DFT results

Compound, Symmetry, System, Functional, Remark, CBM depth below vacuum [eV]
Fr5AuBr4, I4/mmm, "(100) surface, 7.8 Å film", HSE06 hybrid DFT, -, 1.89
CsMnInCl6, P312, "(11-20)-oriented surface, 9.8 Å thick film", GGA-PBEsol, -, 4.14
Hf5S5Se3Te2, Cm, "2D slab, number of layers: 2", HSE06+D3, -, 4.71
RbNa2Bi, Fm-3m, "(110)-oriented surface, 16.9 Å thick film", HSE06 hybrid DFT, -, 2.60
Rb2CdF2Cl2, -, "film with its surfaces parallel to the (100) planes, around 9 Å in thickness, indices relative to the ordered structure's axes, outermost Cd exchanged for Zn", GGA-PBEsol, -, 2.33
Yb2Si2O7, -, "film with its surfaces parallel to the (110) planes, ~11 Å thick", rMS-RPBEl, 4f levels left out, 1.85
Cu2CoBr4, I-42m, "(101)-oriented surface, 4.9 Å thick film", HISS, -, 3.34
NaAg4Cl5, I4/mmm, "(100) surface, 7.7 Å film", HSE06 hybrid DFT, -, 3.60
BaSrSbI, R3m, "(11-20) surface, 7.3 Å film", GGA-PBEsol, -, 2.70
Sr2CuP2O8, C2/m, "(001)-oriented surface, 18.8 Å thick film", optB88-vdW, not the ground state, 5.03
NaNiO2, P2_1/c, "(010)-oriented surface, 13.5 Å thick film", HSE06 hybrid DFT, -, 2.97
Y4Ga2O, I4/mmm, "(100)-oriented surface, 4.5 Å thick film", r2SCAN meta-GGA, -, 2.60